Calculated properties

According to DFT-r2SCAN, NaNbO3 in P4mm (remark: doubtful) has an orientationally averaged effective hole mass (harmonic average) of 1.581 m_e.
At the WC level, AuInGeS4 in I-4 shows an orientationally averaged effective hole mass (harmonic average) of 0.348 m_e.
According to r2SCAN+D3(BJ), Ag6AsPS6 in R3 (at a pressure of 1.5 GPa) has an orientationally averaged effective hole mass (harmonic average) of 0.472 m_e.
According to HISS, Zn3MnO4 in Pmmm (remark: doubtful) has an orientationally averaged effective hole mass (harmonic average) of 0.888 m_e.
According to LAK, Zn3Se2Te in I-4m2 has an orientationally averaged effective hole mass (harmonic average) of 0.293 m_e and a median of the energy distribution of optical transitions of 5.553 eV.
According to r2SCAN+rVV10, Ca5MgTe5S in Cm has an orientationally averaged effective hole mass (harmonic average) of 0.430 m_e.
At the AM05 level, LaInS2 in R-3m (at a pressure of 0.5 GPa) shows an orientationally averaged effective hole mass (harmonic average) of 0.372 m_e.
At the PBEsol+D3(BJ) level, KNaSrCaCl6 in R3 (remark: doubtful) shows an orientationally averaged effective hole mass (harmonic average) of 2.488 m_e.
According to AM05, LiLuO2 in I4_1/amd has an orientationally averaged effective hole mass (harmonic average) of 0.865 m_e.
At the DFT-HSE06 level, CsNaTlPO4 in I-4 (remark: doubtful) shows an orientationally averaged effective hole mass (harmonic average) of 5.030 m_e.
At the DFT (LDA) level, C2H9N5S7 in P-1 shows an orientationally averaged effective hole mass (harmonic average) of 3.158 m_e.
At the DFT-r2SCAN level, Ge2MgS2Te in P-3m1 shows an orientationally averaged effective hole mass (harmonic average) of 0.364 m_e.
According to r2SCAN+D3(BJ), C10H11NTe in P-1 (at 1 GPa) has an orientationally averaged effective hole mass (harmonic average) of 2.418 m_e.
At the DFT-r2SCAN level, Ag3AuZn2O8 in P-1 shows an orientationally averaged effective hole mass (harmonic average) of 2.558 m_e.
At the MS-PBEl level, RaSrBiSbO6 in F-43m shows an orientationally averaged effective hole mass (harmonic average) of 0.618 m_e.
At the rev-vdW-DF2 level, As2S3 in Pnma shows an orientationally averaged effective hole mass (harmonic average) of 0.814 m_e.
According to revTPSS, ilmenite-type ZnTiO3 in R-3 (uniaxial [0001] strain of +1%, laterally clamped) has an orientationally averaged effective hole mass (harmonic average) of 1.407 m_e.
According to DFT-PBEsol, AgTaO3 in C2/m (at a pressure of 3 GPa) (remark: doubtful) has an orientationally averaged effective hole mass (harmonic average) of 1.474 m_e.
According to rVV10, CSe2 in Pnma has an orientationally averaged effective hole mass (harmonic average) of 1.029 m_e.
At the r2SCAN+D3(BJ)+SOC level, O in Cmme (remark: doubtful) shows an orientationally averaged effective hole mass (harmonic average) of 1.780 m_e.
According to DFT-PBEsol, Mg3WN4 in C2/m has an orientationally averaged effective hole mass (harmonic average) of 0.723 m_e.
According to rVV10, C18H12Br4 in P-1 ((001) in-plane biaxial strain of +2.4%, no out-of-plane cell relaxation) (remark: doubtful) has an orientationally averaged effective hole mass (harmonic average) of 0.562 m_e.
At the rev-vdW-DF2 level, C16H4F10N4 in P-1 (at a pressure of 1 GPa) (remark: doubtful) shows an orientationally averaged effective hole mass (harmonic average) of 2.552 m_e.
According to DFT-r2SCAN, Hf2ZrSiSe8 in P-42m (remark: doubtful) has an orientationally averaged effective hole mass (harmonic average) of 0.764 m_e.